When Ba-doped polar orthorhombic ZrO2 (Pca2₁) with Ba on 9.38% of cation sites and charge-compensating vacancies on 4.69% of O sites (stress-free, one quasi-random Zr29Ba3O61 cell, single domain, axis 1 the long one and 3 along the polarization as counted from fluorite) is calculated with LDA (remark: not checked against measurements; the polar phase is strongly distorted), the second-order elastic constant C11 is 284 GPa, the second-order elastic constant C22 is 313 GPa, the second-order elastic constant C33 is 333 GPa, the second-order elastic constant C23 is 114 GPa, the second-order elastic constant C13 is 111 GPa and the second-order elastic constant C12 is 117 GPa.
We ran r²SCAN on wurtzite AlN with Mg on 16.7% of the cation sites and Hf on 16.7% of the cation sites ((0001) film at 0% biaxial strain, one quasi-random Al32Mg8Hf8N48 cell, single domain) (remark: not checked against measurements) and found that its second-order elastic constant C11 is 312 GPa, its second-order elastic constant C12 is 137 GPa, its second-order elastic constant C13 is 119 GPa, its second-order elastic constant C33 is 234 GPa and its second-order elastic constant C44 is 101 GPa.